First-principles data

Within DFT (r2SCAN), the (301) surface of La4Ir6O19 (I23) (remark: may be polar) is found to have a γ_surf of 1.48 J/m2.

Within DFT (r2SCAN), the (11-20) surface of RhRu3Sb9Te3 (R3) is found to have a γ_surf of 0.90 J/m2.

The (10-10) surface of Ga2CuAgO4 (P-6m2) was studied in DFT (r2SCAN), where its γ_surf equals 0.88 J/m2.

The (01-15) surface of ordered Cs0.5Rb0.5CdBr3 (R32) was studied in r2SCAN+rVV10, where its γ_surf equals 0.27 J/m2.

Within r2SCAN+rVV10, the (100) surface of ordered Cd0.5Zn0.5S (Pna21) is found to have a γ_surf of 0.58 J/m2.

The (100) surface of SmAcBe2O5 (C2) was studied in DFT (r2SCAN), where its γ_surf equals 1.19 J/m2.

Within r2SCAN+rVV10, the (10-1) surface of AlSbB2O6 (C2) is found to have a γ_surf of 1.12 J/m2.

Within r2SCAN+U, the (10-10) surface of Cr(IO3)(SeO3) (P3) is found to have a γ_surf of 0.83 J/m2.

Within DFT (r2SCAN), the (111) surface of BiAuNa4 (I41/amd) is found to have a γ_surf of 0.28 J/m2.

Within DFT (r2SCAN), the (111) surface of Sn2Ca6NF (Fm-3m) (remark: may be polar) is found to have a γ_surf of 0.80 J/m2.

The (30-32) surface of Be2CuHf3Ge3 (P-62m) was studied in DFT (r2SCAN), where its γ_surf equals 1.83 J/m2.

The (110) surface of Ta2ZrN (P4/nmm) was studied in DFT (r2SCAN), where its γ_surf equals 2.22 J/m2.

The (110) surface of SrLiO (P4/nmm) was studied in DFT (r2SCAN), where its γ_surf equals 0.47 J/m2.

The (110) surface of RhNiY2 (Fm-3m) (NM calculation) was studied in DFT (PBEsol), where its γ_surf equals 1.26 J/m2.

The (102) surface of AlHo2 (Pnma) was studied in DFT (r2SCAN), where its γ_surf equals 1.33 J/m2.

The (11-2) surface of ScBiSr2O6 (P21/c) was studied in DFT (r2SCAN), where its γ_surf equals 1.23 J/m2.

Within DFT (r2SCAN), the (010) surface of Ca2GaAlO5 (Ima2) (remark: may be polar) is found to have a γ_surf of 2.33 J/m2.

Within DFT (r2SCAN), the (100) surface of C15 Mo2Hf is found to have a γ_surf of 2.94 J/m2.

The (112) surface of tetragonal Fe3B (I-4) was studied in DFT (r2SCAN), where its γ_surf equals 2.57 J/m2.

The (02-21) surface of PdTe (R3m) was studied in DFT (r2SCAN), where its γ_surf equals 0.57 J/m2.

The (001) surface of Hg9Lu2Ge4F24 (P-1) was studied in r2SCAN+D4, where its γ_surf equals 0.26 J/m2.

Within DFT (r2SCAN), the (120) surface of ordered Mg0.8Zn0.2Ti3N4 (P4/m) is found to have a γ_surf of 1.34 J/m2.

Within r2SCAN+rVV10, the (11-22) surface of NF3 (P-3) (remark: perhaps lowered by a distortion) is found to have a γ_surf of 0.07 J/m2.

The (100) surface of NbZrMnK5O5F6 (P-421m) was studied in r2SCAN+U+rVV10, where its γ_surf equals 0.83 J/m2.